When the recoil ejection of S from the surface of (100) surface of molybdenum, initially bare, with 7.6 sulfur atoms added per square nanometer (0.79 nm² slab at 0 K, outermost S with 5 bonds to substrate Mo, launched at 5.938 eV along the outward normal, single run) is calculated with r2SCAN molecular dynamics, the potential energy gained by the system at time 9 fs is 0.78 eV, the potential energy gained by the system at time 19.42 fs is 2.37 eV, the potential energy gained by the system at time 32.62 fs is 3.87 eV, the potential energy gained by the system at time 47.56 fs is 4.68 eV, the potential energy gained by the system at time 71.45 fs is 5.04 eV and the potential energy gained by the system at time 101.17 fs is 5.04 eV.
We ran r2SCAN molecular dynamics on the recoil ejection of HfF from the surface of initially bare amorphous HfO2, then modified (O replaced by 2 F: 7.5 per nm²) (kick along the outward normal to the group HfF as a whole, which has 1 Hf-O and 5 Hf-F bonds to the surface and whose Hf lies 2.21 Å below the highest atom, 1.19 nm² cell at 0 K, one trajectory after a recoil of 15.19 eV) (remark: may be off, as the trajectory didn't conserve energy well; a learned potential made the glass) and found that its potential energy gained by the system at time 14.75 fs is 1.56 eV, its potential energy gained by the system at time 27.58 fs is 3.19 eV, its potential energy gained by the system at time 46.87 fs is 4.45 eV, its potential energy gained by the system at time 65.16 fs is 5.58 eV, its potential energy gained by the system at time 87.57 fs is 6.14 eV and its potential energy gained by the system at time 116.18 fs is 7.23 eV.